First-principles data

Be-doped AlP (F-43m, 6.25% of Al sites substituted, 1.5×10²¹ cm⁻³), periodically repeated neutral dopants, lattice constants fixed at the undoped r2SCAN values, no SOC by TASK on r2SCAN geometries (remark: the same calculation in HSE06 missed its lab check) => hole optical effective mass 0.646 m₀, bare plasma frequency ω_p 1.80 eV
3C-SiC (F-43m) with B on 1.56% of the Si sites (7.6×10²⁰ cm⁻³), periodic array of neutral dopants, at the undoped r2SCAN lattice, no spin-orbit coupling by TASK on r2SCAN geometries (remark: the same calculation in HSE06 missed its lab check) => hole optical effective mass 0.677 m₀, bare plasma frequency ω_p 1.24 eV
AlSb (F-43m) with Zn on 6.25% of the Al sites (1.1×10²¹ cm⁻³), periodic array of neutral dopants, at the undoped r2SCAN+rVV10 lattice, no spin-orbit coupling by r²SCAN (remark: the same calculation in HSE06 missed its lab check) => hole optical effective mass 0.437 m₀, bare plasma frequency ω_p 1.84 eV
GaAs (F-43m) with Mn on 3.12% of the Ga sites (6.9×10²⁰ cm⁻³), periodic array of neutral dopants, at the undoped r2SCAN lattice, site symmetry -43m, no spin-orbit coupling by r²SCAN (remark: the same calculation in HSE06 missed its lab check; the mass is rough, as the band is strongly mixed) => hole optical effective mass 0.455 m₀, bare plasma frequency ω_p 1.44 eV
GaP (F-43m) with Si on 3.12% of the P sites (7.7×10²⁰ cm⁻³), periodic array of neutral dopants, at the undoped r2SCAN lattice, no spin-orbit coupling by LAK on r2SCAN geometries (remark: the same calculation in HSE06 missed its lab check) => hole optical effective mass 0.493 m₀, bare plasma frequency ω_p 1.47 eV
Cu-doped ZnTe (F-43m, 6.25% of Zn sites substituted, 1.1×10²¹ cm⁻³), ordered neutral dopants, r2SCAN+rVV10 lattice parameters of the pristine host, spin-orbit coupling neglected by LAK on r2SCAN geometries (remark: the same calculation in HSE06 missed its lab check; the mass is rough, as the band is strongly mixed) => hole optical effective mass 0.587 m₀, bare plasma frequency ω_p 1.62 eV
C-doped AlP (F-43m, 6.25% of P sites substituted, 1.5×10²¹ cm⁻³), periodically repeated neutral dopants, lattice constants fixed at the undoped r2SCAN values, no SOC by HSE06 on r2SCAN geometries (remark: this method missed its lab check) => hole optical effective mass 0.643 m₀, bare plasma frequency ω_p 1.81 eV
InAlP2 (P-4m2) with Be on 12.5% of the In sites (1.4×10²¹ cm⁻³), ordered alloy, periodic array of neutral dopants, at the undoped r2SCAN lattice, no spin-orbit coupling by HSE06 on r2SCAN geometries (remark: this method missed its lab check) => hole optical effective mass 0.651 m₀, bare plasma frequency ω_p 1.70 eV